First-principles data

Ba₂Mn(AsO₄)₂ (space group P2₁/c, no. 14)
functional: HSE06
computed smallest direct gap: 4.07 eV